Hf2 S4 Te2 Zr1 (space group C2/m), two-dimensional (2D) nanosheet, number of layers: 1
functional: HSE06@PBE
electron affinity χ: 4.60 eV

S4 Se2 Zr3 (space group P-1), two-dimensional (2D) nanosheet, number of layers: 1
functional: DFT (LDA)
electron affinity χ: 5.48 eV

zinc telluride, (110) face, thickness t = 8.7 Å
functional: DFT (PBEsol)
electron affinity χ: 3.58 eV
experiment: ZnTe (F-43m): electron affinity 3.5 eV (300 K)

Te2GeO6 (space group P21/c), (010) surface, 6.9 Å film
functional: DFT (PBEsol)
electron affinity χ: 4.03 eV

Sc3AlN4 (space group R-3m), (11-20) surface, 4.7 Å film
functional: DFT (r2SCAN)
electron affinity χ: 3.22 eV

3R-molybdenum diselenide, two-dimensional (2D) nanosheet, 2L
functional: r²SCAN+rVV10
electron affinity χ: 4.03 eV

PbSnSSe (space group R3m), (11-20) surface, 8.5 Å film
functional: DFT (r2SCAN)
electron affinity χ: 3.43 eV

scandium indium oxide ScInO3 (space group R3c), (11-20) face, thickness t = 10.7 Å
functional: vdW-DF-cx
electron affinity χ: 4.06 eV

Al1 Cl4 Cr3 O4, two-dimensional (2D) nanosheet
functional: DFT (r2SCAN)
remark: doubtful
electron affinity χ: 4.63 eV

Al2TeSe, sheet
functional: DFT (PBEsol)
remark: doubtful
electron affinity χ: 3.74 eV

gallium antimonide, (110) face, thickness t = 10.8 Å
functional: DFT (LDA)
electron affinity χ: 4.29 eV
experiment: electron affinity 4.06 eV (single crystal, (110) face, photoelectric threshold minus gap)

CdI2-type hafnium diselenide, two-dimensional (2D) nanosheet, 3L
functional: revPBE
electron affinity χ: 5.00 eV